First-principles data

At the PBE level, trigonal Cs3Bi2Cl9 (space group P-3m1) shows a density of 3.62 g/cm³, an energy above competing phases of -23 meV/atom and a cohesive energy of 2.97 eV/atom. Experimentally, Cs3Bi2Cl9 (Pnma) has a density of 3.848 g/cm³ (298 K).
According to r²SCAN, lithium aluminum oxide (Li4Al6O9) (space group P3m1) (nonmagnetic calculation) has a density of 3.37 g/cm³, a cohesive energy of 5.54 eV/atom and a states at Fermi level of 0.029 per eV per atom.
At the r²SCAN level, NaAu2 intermetallic (space group P6_3/mmc) shows a density of 11.37 g/cm³, an energy above competing phases of 23 meV/atom, a cohesive energy of 3.00 eV/atom and a states at Fermi level of 0.24 per eV per atom.
At the r²SCAN level, tungsten molybdenum oxide (WMoO6) (space group P1) shows a density of 5.79 g/cm³, an energy above competing phases of 19 meV/atom and a cohesive energy of 6.00 eV/atom.